WC-type TaN, migration of the Sn_Ta–V_Ta pair, path: the lowest for long-range travel / DFT-PBEsol (remark: a rival form or path lies close; not checked against measurements) / pressure derivative of the migration barrier, dE_m/dP: 2.6 Å³ / slope of migration energy vs. tensile biaxial strain in the (001) plane: -133 meV/% / min. dE_m/dε over orientations (uniaxial stress ∥ [100], tensile ε > 0): -119 meV/% / upper limit over orientations of the slope of hopping barrier versus tensile strain, uniaxial loading along [100]: 73 meV/%
GaSb, B hopping between interstitial positions, path: the lowest for long-range travel, charge +1 / DFT-HSE06 (remark: a rival form or path lies close; not checked against measurements) / pressure derivative of the migration barrier, dE_m/dP: 11.5 Å³ / strain derivative of the migration barrier for biaxial strain in the (001) plane (tensile positive), minimum over orientations: -73 meV/% / strain derivative of the migration barrier for biaxial strain in the (001) plane (tensile positive), maximum over orientations: 13 meV/% / min. dE_m/dε over orientations (uniaxial stress ∥ [110], tensile ε > 0): -73 meV/% / upper limit over orientations of the slope of hopping barrier versus tensile strain, uniaxial loading along [110]: 16 meV/%
GaAs, Ge hopping between interstitial positions, path: the lowest for long-range travel, charge 0 / DFT-PBEsol (remark: the same calculation in r2SCAN missed its lab check) / pressure derivative of the migration barrier, dE_m/dP: -1.9 Å³ / strain derivative of the migration barrier for biaxial strain in the (001) plane (tensile positive), minimum over orientations: 6 meV/% / strain derivative of the migration barrier for biaxial strain in the (001) plane (tensile positive), maximum over orientations: 15 meV/% / min. dE_m/dε over orientations (uniaxial stress ∥ [110], tensile ε > 0): -22 meV/% / upper limit over orientations of the slope of hopping barrier versus tensile strain, uniaxial loading along [110]: 36 meV/%
InP, Sb hopping between interstitial positions, path: the lowest for long-range travel, charge +3 / DFT-r2SCAN (remark: a rival form or path lies close; this method missed its lab check) / pressure derivative of the migration barrier, dE_m/dP: -2.5 Å³ / strain derivative of the migration barrier for biaxial strain in the (001) plane (tensile positive), minimum over orientations: -10 meV/% / strain derivative of the migration barrier for biaxial strain in the (001) plane (tensile positive), maximum over orientations: 48 meV/% / min. dE_m/dε over orientations (uniaxial stress ∥ [110], tensile ε > 0): -44 meV/% / upper limit over orientations of the slope of hopping barrier versus tensile strain, uniaxial loading along [110]: 54 meV/%
theta-Al2O3, N hopping between interstitial positions, path: the lowest for long-range travel along one line, charge -3 / DFT-PBEsol (remark: a rival form or path lies close; not checked against measurements) / pressure derivative of the migration barrier, dE_m/dP: -3.0 Å³ / slope of migration energy vs. tensile biaxial strain in the (001) plane: 51 meV/% / strain derivative of the migration barrier for uniaxial stress along [100] (tensile strain positive): 82 meV/%
bixbyite Sc2O3, In hopping between interstitial positions, path: the lowest for long-range travel, charge +3 / DFT-HSE06 (remark: a rival form or path lies close; not checked against measurements) / pressure derivative of the migration barrier, dE_m/dP: 7.6 Å³ / strain derivative of the migration barrier for biaxial strain in the (001) plane (tensile positive), minimum over orientations: -128 meV/% / strain derivative of the migration barrier for biaxial strain in the (001) plane (tensile positive), maximum over orientations: -67 meV/% / min. dE_m/dε over orientations (uniaxial stress ∥ [110], tensile ε > 0): -72 meV/% / upper limit over orientations of the slope of hopping barrier versus tensile strain, uniaxial loading along [110]: -7 meV/%
CaF2 [Fm-3m], N hopping between interstitial positions, path: the lowest for long-range travel, charge -1 / DFT-HSE06 (remark: a rival form or path lies close; not checked against measurements) / pressure derivative of the migration barrier, dE_m/dP: 6.4 Å³
Au, migration of the Zn_Au–V_Au pair, path: the lowest for long-range travel / DFT-r2SCAN (remark: a rival form or path lies close; the same calculation in PBEsol missed its lab check) / pressure derivative of the migration barrier, dE_m/dP: 2.2 Å³ / strain derivative of the migration barrier for biaxial strain in the (111) plane (tensile positive), minimum over orientations: -24 meV/% / strain derivative of the migration barrier for biaxial strain in the (111) plane (tensile positive), maximum over orientations: 12 meV/% / min. dE_m/dε over orientations (uniaxial stress ∥ [100], tensile ε > 0): -34 meV/% / upper limit over orientations of the slope of hopping barrier versus tensile strain, uniaxial loading along [100]: 15 meV/%
rhombohedral LaAlO3 [R-3c], Ga migration by the interstitial mechanism, path: the lowest for long-range travel along one line, charge +3 / DFT-PBEsol (remark: rough, as the host's stress is far from linear; a rival form or path lies close; not checked against measurements) / pressure derivative of the migration barrier, dE_m/dP: 4.8 Å³ / slope of migration energy vs. tensile biaxial strain in the (001) plane: -237 meV/% / min. dE_m/dε over orientations (uniaxial stress ∥ [100], tensile ε > 0): -288 meV/% / upper limit over orientations of the slope of hopping barrier versus tensile strain, uniaxial loading along [100]: 165 meV/%
Si2N2O [Cmc2_1], vanadium hopping between interstitial positions, path: the lowest for long-range travel along one line, charge +2 / DFT-HSE06 (remark: a rival form or path lies close; not checked against measurements) / pressure derivative of the migration barrier, dE_m/dP: 7.0 Å³
MgO, Co hopping between interstitial positions, path: the lowest for long-range travel, charge +1 / DFT-PBEsol (remark: a rival form or path lies close; not checked against measurements) / pressure derivative of the migration barrier, dE_m/dP: 0.5 Å³
zircon (ZrSiO4), In hopping between interstitial positions, path: the lowest for long-range travel along one line, charge +3 / DFT-PBEsol (remark: a rival form or path lies close; not checked against measurements) / pressure derivative of the migration barrier, dE_m/dP: 0.1 Å³ / slope of migration energy vs. tensile biaxial strain in the (001) plane: -218 meV/% / strain derivative of the migration barrier for uniaxial stress along [100] (tensile strain positive): -103 meV/%
cubic Y2O3, P hopping between interstitial positions, path: the lowest for long-range travel, charge -1 / DFT-PBEsol (remark: a rival form or path lies close; not checked against measurements) / pressure derivative of the migration barrier, dE_m/dP: 3.8 Å³ / strain derivative of the migration barrier for biaxial strain in the (001) plane (tensile positive), minimum over orientations: -118 meV/% / strain derivative of the migration barrier for biaxial strain in the (001) plane (tensile positive), maximum over orientations: 12 meV/% / min. dE_m/dε over orientations (uniaxial stress ∥ [110], tensile ε > 0): -107 meV/% / upper limit over orientations of the slope of hopping barrier versus tensile strain, uniaxial loading along [110]: 72 meV/%
monoclinic ZrO2 [P2_1/c], migration of the F_O–V_O pair, path: the lowest for long-range travel within one plane, charge +1 / DFT-HSE06 (remark: a rival form or path lies close; not checked against measurements) / pressure derivative of the migration barrier, dE_m/dP: -0.8 Å³ / slope of migration energy vs. tensile biaxial strain in the (001) plane: 0 meV/% / strain derivative of the migration barrier for uniaxial stress along [100] (tensile strain positive): -7 meV/%
α-quartz GeO2 [P3121], Mo migration by the interstitial mechanism, path: the lowest for long-range travel along one line, charge +2 / DFT-PBEsol (remark: a rival form or path lies close; not checked against measurements) / pressure derivative of the migration barrier, dE_m/dP: -5.8 Å³
Pt, migration of the Re_Pt–V_Pt pair, path: the lowest for long-range travel / DFT-PBEsol (remark: this method missed its lab check) / pressure derivative of the migration barrier, dE_m/dP: 3.9 Å³ / strain derivative of the migration barrier for biaxial strain in the (111) plane (tensile positive), minimum over orientations: -101 meV/% / strain derivative of the migration barrier for biaxial strain in the (111) plane (tensile positive), maximum over orientations: -9 meV/% / min. dE_m/dε over orientations (uniaxial stress ∥ [100], tensile ε > 0): -125 meV/% / upper limit over orientations of the slope of hopping barrier versus tensile strain, uniaxial loading along [100]: 44 meV/%